[DFT-r2SCAN] Ti3V2Ga3 (Immm): plasma frequency ωp = 2.00 eV, √⟨v_F²⟩ = 2.18 ×10⁵ m/s, product of resistivity and mean free path = 30.4 ×10⁻¹⁶ Ω m², lowest free-carrier plasma energy = 1.24 eV, ħω_p (max) = 2.66 eV, ρλ along the most favorable axis = 18.5 ×10⁻¹⁶ Ω m²
[DFT-r2SCAN] DyMnCu4P3 (Pnma) (remark: 4f levels left out): theoretical electronic band gap = 0.00 eV
[r2SCAN+rVV10] monoclinic C8H14N4NiO8 (C2/c): hole effective mass at 3° from the a* axis = 7.2 m₀, m* of holes at 3° from the c-axis = 15 m₀, mh* (∥ b) = 28 m₀
[r2SCAN+U shifted to the HSE06 gap] tetragonal RhNiK2F6 (I4/mmm): long-wavelength refractive index = 1.59, ε∞ = 2.51, refractive index n (λ = 589 nm) = 1.61, Δn (long-wavelength limit) = 0.006, birefringence at a wavelength of 589 nm = 0.006, νd = 28
[DFT-r2SCAN] Ta6NbAl (Pm-3): real permittivity ε′ at 633 nm = -6.4, Im(ε) at 633 nm = 28
[r2SCAN+rVV10] monoclinic ScMgRbSe3 (P21/m): CBM effective mass = 1.00 m₀
[DFT-r2SCAN] AgAsS2 (R-3): elastic stiffness constant C15 = 0.5 GPa
[DFT-r2SCAN] monoclinic CrSc2Rb3S6 (C2/m): cell volume per atom = 23.4 Å^3/atom
[r2SCAN+rVV10] monoclinic Bi4Pd2Sr3 (C2/m): L* = 75, a* = 2, yellowness (b*) = -2, CIELAB chroma = 2
[r2SCAN+rVV10] SrGeTe3 (P21/c): m*h (∥ [10−1]) = 0.27 m₀, mh* (∥ b) = 2.7 m₀, effective mass of holes at an angle of 3° to [101] = 3.2 m₀
[r2SCAN+rVV10] orthorhombic In2Eu3P4 (Pnnm): P 3p PDOS per atom integrated over occupied states = 3.8, centre of gravity of the occupied P 3p states with respect to the Fermi energy = -3.18 eV
[r2SCAN+rVV10] monoclinic ZrScCa2Sb4 (P2/m): ε″ (interband, 3 eV) = 8.5, ε″ (interband, 5 eV) = 7.7